DFT results

Task: estimate the DFT-HSE06 result for substitutional C on an O site near the amorphous SiO$_2$/amorphous InGaZnO$_4$ interface (6.7 angstroms inside the InGaZnO$_4$ (amorphous) from interface 2) (remark: one site in one model; shallow levels aren't counted; includes a wider rearrangement of the stack; its depth differs with its charge).
Answer: charge state stable throughout the band gap of amorphous InGaZnO$_4$ 6 e